Q: What does PET-OMat-S (machine-learned potential) give for Sn₃SiC₄ (space group No. 215)?
A: The incompressibility is 142 GPa.

Task: estimate the PBE result for Mg6SbPAs2 (space group Fmm2) (remark: doubtful: it includes the strain energy of another functional's geometry).
Answer: enthalpy of formation -0.52 eV atom⁻¹